Simulation summary

HISS + transition-state theory with a kT/h prefactor run on Ge dangling bond bonded to two Si atoms and one Ge atom near the interface between SiO2 and fully relaxed Si0.75Ge0.25(001), 0.9 Å into the Si0.75Ge0.25 from interface 1, total charge 0, reaction: Ge• + HF → Ge-F + H (remark: one path at one site in one model; the released atom ends up bonded, not free; not checked against measurements) finished: common logarithm of the forward rate coefficient in s⁻¹, with zero-point correction, at 125 °C = -4.1, common logarithm of the forward rate coefficient in s⁻¹, with zero-point correction, at 400 °C = 3.1
r2SCAN + transition-state theory with a kT/h prefactor run on silicon dangling bond back-bonded to three silicon atoms near the interface of HfO2 with Si(001), 0.7 Å into the Si from interface 2, the lower (001) face of Si against HfO2, total charge 0, reaction: among the atoms of Si-H + HCl, a step that breaks Si-H, O-H and Hf-Cl and forms Si-Cl, Hf-Cl, Hf-H and H-H (remark: one path at one site in one model; a more direct path may be much lower; not checked against measurements) finished: common logarithm of the forward rate coefficient in s⁻¹, with zero-point correction, at 125 °C = -4.0, common logarithm of the forward rate coefficient in s⁻¹, with zero-point correction, at 400 °C = 3.2, log10 of the ZPE-corrected reverse rate constant in s⁻¹ at 125 °C = -6.4, log10 of the ZPE-corrected reverse rate constant in s⁻¹ at 400 °C = 1.7
HSE06 + transition-state theory with a kT/h prefactor run on an O vacancy near the interface of SiO2 on 4H-SiC(11-20), 0.0 Å into the amorphous SiO2 from interface 1, total charge +1, reaction: Si-H-Si → Si-Si + H on a nearby anion (remark: one path at one site in one model; not checked against measurements) finished: common logarithm of the forward rate coefficient in s⁻¹, with zero-point correction, at 125 °C = -8.5, common logarithm of the forward rate coefficient in s⁻¹, with zero-point correction, at 400 °C = 0.5, log10 of the ZPE-corrected reverse rate constant in s⁻¹ at 125 °C = -8.3, log10 of the ZPE-corrected reverse rate constant in s⁻¹ at 400 °C = 0.6
RPBE + transition-state theory with a kT/h prefactor run on normal As-As bond close to the interface between Al2O3 and the As-terminated GaAs(001) surface, 1.0 Å into the GaAs from interface 1, the upper As-terminated (001) face of GaAs against Al2O3, total charge 0, reaction: As-As + NH3 → As-NH2 + H-As (remark: one path at one site in one model; not checked against measurements) finished: common logarithm of the forward rate coefficient in s⁻¹, with zero-point correction, at 125 °C = -7.4, common logarithm of the forward rate coefficient in s⁻¹, with zero-point correction, at 400 °C = 1.1
HISS + transition-state theory with a kT/h prefactor run on an O vacancy near the interface of Si4O5N2 on Si(001), 1.3 Å into the Si from interface 2, total charge 0, reaction: Si-Si + H2 → Si-H + H-Si (remark: one path at one site in one model; not checked against measurements) finished: common logarithm of the forward rate coefficient in s⁻¹, with zero-point correction, at 125 °C = -1.0, common logarithm of the forward rate coefficient in s⁻¹, with zero-point correction, at 400 °C = 4.9, log10 of the ZPE-corrected reverse rate constant in s⁻¹ at 125 °C = -7.5, log10 of the ZPE-corrected reverse rate constant in s⁻¹ at 400 °C = 1.1
RPBE + transition-state theory with a kT/h prefactor run on Si dangling bond back-bonded to two O and one Ge near the SiO2/Ge(001) interface, 1.1 Å into the amorphous SiO2 from interface 2, total charge 0, reaction: Si• + HCl → Si-Cl + H (remark: one path at one site in one model; not checked against measurements) finished: common logarithm of the forward rate coefficient in s⁻¹, with zero-point correction, at 125 °C = 8.5, common logarithm of the forward rate coefficient in s⁻¹, with zero-point correction, at 400 °C = 10.5
HSE06 + transition-state theory with a kT/h prefactor run on Si dangling bond back-bonded to two Si and one O near the Al2O3/Si(001) interface, 0.6 Å into the Si from interface 2, the lower (001) face of Si against Al2O3, total charge 0, reaction: Si-H → H in one of that atom's back bonds (remark: one path at one site in one model; this method missed its lab check) finished: common logarithm of the forward rate coefficient in s⁻¹, with zero-point correction, at 125 °C = -13.0, common logarithm of the forward rate coefficient in s⁻¹, with zero-point correction, at 400 °C = -2.2
HSE06 + transition-state theory with a kT/h prefactor run on As_2O≡Ga• near Al2O3 on cation-terminated In0.5Ga0.5As(001), 0.5 Å into the In0.5Ga0.5As from interface 1, the upper cation-terminated (001) face of In0.5Ga0.5As against Al2O3, total charge 0, reaction: among the atoms of Ga• + NH3, a step that breaks N-H and forms Ga-H and Al-O (remark: one path at one site in one model; a more direct path may be much lower; an end point may not be fully relaxed; not checked against measurements) finished: common logarithm of the forward rate coefficient in s⁻¹, with zero-point correction, at 125 °C = -7.0, common logarithm of the forward rate coefficient in s⁻¹, with zero-point correction, at 400 °C = 1.3
r2SCAN+rVV10 + transition-state theory with a kT/h prefactor run on V_O defect in the interface region of Al2SiO5 on GaN(0001), 0.8 Å into the amorphous Al2SiO5 from interface 1, the Ga face, (0001), of GaN against Al2SiO5, total charge 0, reaction: the O vacancy + H2 → 2 H on its cations (remark: one path at one site in one model; the reactants have a lower arrangement; not checked against measurements) finished: common logarithm of the forward rate coefficient in s⁻¹, with zero-point correction, at 125 °C = 9.0, common logarithm of the forward rate coefficient in s⁻¹, with zero-point correction, at 400 °C = 10.8
HSE06 + transition-state theory with a kT/h prefactor run on O monovacancy near the interface of ZnO(11-20) capped with amorphous Al2O3, 5.3 Å into the amorphous Al2O3 from interface 1, total charge 0, reaction: the O vacancy + H2 → 2 H on its cations (remark: one path at one site in one model; not checked against measurements) finished: common logarithm of the forward rate coefficient in s⁻¹, with zero-point correction, at 125 °C = 4.2, common logarithm of the forward rate coefficient in s⁻¹, with zero-point correction, at 400 °C = 8.0, log10 of the ZPE-corrected reverse rate constant in s⁻¹ at 125 °C = -9.0, log10 of the ZPE-corrected reverse rate constant in s⁻¹ at 400 °C = 0.2
HISS + transition-state theory with a kT/h prefactor run on •Si≡O3 defect near the SiO2/Si(001) interface, 3.1 Å into the amorphous SiO2 from interface 1, total charge 0, reaction: Si-F + H2O → Si-OH + HF (remark: one path at one site in one model; not checked against measurements) finished: common logarithm of the forward rate coefficient in s⁻¹, with zero-point correction, at 125 °C = -4.5, common logarithm of the forward rate coefficient in s⁻¹, with zero-point correction, at 400 °C = 2.9, log10 of the ZPE-corrected reverse rate constant in s⁻¹ at 125 °C = 0.4, log10 of the ZPE-corrected reverse rate constant in s⁻¹ at 400 °C = 5.7
r2SCAN + transition-state theory with a kT/h prefactor run on silicon dangling bond back-bonded to three silicon atoms near the interface of HfSiO4 with Si(001), 0.5 Å into the Si from interface 2, the lower (001) face of Si against HfSiO4, total charge 0, reaction: Si• + H2O → Si-OH + H (remark: one path at one site in one model; the released atom ends up bonded, not free; an end point may not be fully relaxed; more than one step, with one saddle converged; the path dips below its start; not checked against measurements) finished: common logarithm of the forward rate coefficient in s⁻¹, with zero-point correction, at 125 °C = 5.4, common logarithm of the forward rate coefficient in s⁻¹, with zero-point correction, at 400 °C = 8.7
HISS + transition-state theory with a kT/h prefactor run on O-vacancy defect near the interface of an amorphous Hf0.5Zr0.5O2 film on amorphous SiO2, 1.9 Å into the amorphous Hf0.5Zr0.5O2 from interface 1, total charge +1, reaction: H in the O vacancy → the vacancy + H on a nearby anion (remark: one path at one site in one model; not checked against measurements) finished: common logarithm of the forward rate coefficient in s⁻¹, with zero-point correction, at 125 °C = -24.9, common logarithm of the forward rate coefficient in s⁻¹, with zero-point correction, at 400 °C = -9.2
r2SCAN + transition-state theory with a kT/h prefactor run on germanium dangling bond back-bonded to three germanium atoms near the interface of GeO2 with Ge(001), 1.5 Å into the Ge from interface 2, total charge 0, reaction: Ge-H → H in one of that atom's back bonds (remark: one path at one site in one model; not checked against measurements) finished: common logarithm of the forward rate coefficient in s⁻¹, with zero-point correction, at 125 °C = -4.3, common logarithm of the forward rate coefficient in s⁻¹, with zero-point correction, at 400 °C = 3.0, log10 of the ZPE-corrected reverse rate constant in s⁻¹ at 125 °C = 9.7, log10 of the ZPE-corrected reverse rate constant in s⁻¹ at 400 °C = 11.3
r2SCAN + transition-state theory with a kT/h prefactor run on regular Si-O bond near the a-Al2O3/a-SiO2 interface, 0.4 Å into the amorphous Al2O3 from interface 1, total charge 0, reaction: among the atoms of Si-O + a free H atom, a step that breaks Al-O, Al-O and Al-O and forms Al-O and O-H (remark: one path at one site in one model; a more direct path may be much lower; not checked against measurements) finished: common logarithm of the forward rate coefficient in s⁻¹, with zero-point correction, at 125 °C = -9.1, common logarithm of the forward rate coefficient in s⁻¹, with zero-point correction, at 400 °C = 0.1, log10 of the ZPE-corrected reverse rate constant in s⁻¹ at 125 °C = 9.5, log10 of the ZPE-corrected reverse rate constant in s⁻¹ at 400 °C = 11.1
RPBE + transition-state theory with a kT/h prefactor run on •Si≡N3 defect near the interface of Si3N4 on polar-face Al0.25Ga0.75N, 5.1 Å into the amorphous Si3N4 from interface 2, the N face, (000-1), of Al0.25Ga0.75N against Si3N4, total charge 0, reaction: Si-H → bare Si + H on a nearby anion (remark: one path at one site in one model; not checked against measurements) finished: common logarithm of the forward rate coefficient in s⁻¹, with zero-point correction, at 125 °C = -10.2, common logarithm of the forward rate coefficient in s⁻¹, with zero-point correction, at 400 °C = -0.5, log10 of the ZPE-corrected reverse rate constant in s⁻¹ at 125 °C = 6.5, log10 of the ZPE-corrected reverse rate constant in s⁻¹ at 400 °C = 9.3
RPBE + transition-state theory with a kT/h prefactor run on normal Si-N bond close to the Si(001)/Si3N4 interface, 1.7 Å into the amorphous Si3N4 from interface 2, total charge 0, reaction: among the atoms of Si-N + H2, a step that breaks H-H and forms Si-H and N-H (remark: one path at one site in one model; a more direct path may be much lower; not checked against measurements) finished: common logarithm of the forward rate coefficient in s⁻¹, with zero-point correction, at 125 °C = -15.9, common logarithm of the forward rate coefficient in s⁻¹, with zero-point correction, at 400 °C = -3.9, log10 of the ZPE-corrected reverse rate constant in s⁻¹ at 125 °C = -0.6, log10 of the ZPE-corrected reverse rate constant in s⁻¹ at 400 °C = 5.2
r2SCAN + transition-state theory with a kT/h prefactor run on O-vacancy defect near the interface of an amorphous La2O3 film on amorphous HfO2, 1.2 Å into the amorphous La2O3 from interface 1, total charge +1, reaction: H in the O vacancy → the vacancy + H on a nearby anion (remark: one path at one site in one model; an end point may not be fully relaxed; may include a change elsewhere in the stack; not checked against measurements) finished: common logarithm of the forward rate coefficient in s⁻¹, with zero-point correction, at 125 °C = -19.4, common logarithm of the forward rate coefficient in s⁻¹, with zero-point correction, at 400 °C = -6.0
HISS + transition-state theory with a kT/h prefactor run on an O dangling bond (backed by one Hf) near the interface of amorphous HfO2 on monolayer WSe2, 1.2 Å into the amorphous HfO2 from interface 1, total charge 0, reaction: O-H → bare O + H on a nearby anion (remark: one path at one site in one model; not checked against measurements) finished: common logarithm of the forward rate coefficient in s⁻¹, with zero-point correction, at 125 °C = -10.0, common logarithm of the forward rate coefficient in s⁻¹, with zero-point correction, at 400 °C = -0.4
HSE06 + transition-state theory with a kT/h prefactor run on germanium dangling bond back-bonded to three germanium atoms near the interface of Al2O3 with Ge(001), 0.6 Å into the Ge from interface 2, the lower (001) face of Ge against Al2O3, total charge 0, reaction: among the atoms of Ge• + HCl, a step that breaks O-Al, Al-Cl, O-H and Al-Cl and forms Ge-Cl, Ge-H and Al-O (remark: one path at one site in one model; a more direct path may be much lower; not checked against measurements) finished: common logarithm of the forward rate coefficient in s⁻¹, with zero-point correction, at 125 °C = -20.9, common logarithm of the forward rate coefficient in s⁻¹, with zero-point correction, at 400 °C = -6.9, log10 of the ZPE-corrected reverse rate constant in s⁻¹ at 125 °C = 4.4, log10 of the ZPE-corrected reverse rate constant in s⁻¹ at 400 °C = 8.1
HISS + transition-state theory with a kT/h prefactor run on threefold-coordinated Ge with a dangling bond, bonded to two Ge and one Si, near the interface of SiO2 on strain-relaxed Si0.25Ge0.75(001), 0.5 Å into the Si0.25Ge0.75 from interface 2, total charge 0, reaction: Ge• + H2O → Ge-OH + H (remark: one path at one site in one model; the released atom ends up bonded, not free; an end point may not be fully relaxed; more than one step, with one saddle converged; not checked against measurements) finished: common logarithm of the forward rate coefficient in s⁻¹, with zero-point correction, at 125 °C = -10.3, common logarithm of the forward rate coefficient in s⁻¹, with zero-point correction, at 400 °C = -0.6
RPBE + transition-state theory with a kT/h prefactor run on pristine Al-O bond near the interface of amorphous Al2O3 on one-layer WSe2, 1.8 Å into the amorphous Al2O3 from interface 1, total charge 0, reaction: among the atoms of Al-O + H2, a step that breaks Al-O and H-H and forms Al-H, Al-O and O-H (remark: one path at one site in one model; a more direct path may be much lower; not checked against measurements) finished: common logarithm of the forward rate coefficient in s⁻¹, with zero-point correction, at 125 °C = -2.9, common logarithm of the forward rate coefficient in s⁻¹, with zero-point correction, at 400 °C = 3.8, log10 of the ZPE-corrected reverse rate constant in s⁻¹ at 125 °C = 2.9, log10 of the ZPE-corrected reverse rate constant in s⁻¹ at 400 °C = 7.2
r2SCAN + transition-state theory with a kT/h prefactor run on a regular Si-O bond near the interface of SiO2 on Si0.5Ge0.5(001) strained to Si, 0.6 Å into the Si0.5Ge0.5 from interface 1, total charge 0, reaction: Si-O + HF → Si-F + H-O (remark: one path at one site in one model; not checked against measurements) finished: common logarithm of the forward rate coefficient in s⁻¹, with zero-point correction, at 125 °C = 0.6, common logarithm of the forward rate coefficient in s⁻¹, with zero-point correction, at 400 °C = 5.8, log10 of the ZPE-corrected reverse rate constant in s⁻¹ at 125 °C = 8.3, log10 of the ZPE-corrected reverse rate constant in s⁻¹ at 400 °C = 10.4
HISS + transition-state theory with a kT/h prefactor run on O vacancy in the interfacial region of orthorhombic HfO2(100) on amorphous SiO2, 1.8 Å into the orthorhombic HfO2 from interface 1, total charge +1, reaction: H in the O vacancy → the vacancy + H on a nearby anion (remark: one path at one site in one model; not checked against measurements) finished: common logarithm of the forward rate coefficient in s⁻¹, with zero-point correction, at 125 °C = -29.2, common logarithm of the forward rate coefficient in s⁻¹, with zero-point correction, at 400 °C = -11.8, log10 of the ZPE-corrected reverse rate constant in s⁻¹ at 125 °C = 9.6, log10 of the ZPE-corrected reverse rate constant in s⁻¹ at 400 °C = 11.2